Simulation summary

At the DFT-r2SCAN level, Ca2CdTeO6 [P21/c] (remark: without LO-TO splitting) shows a top zone-centre optical mode of 707 1/cm.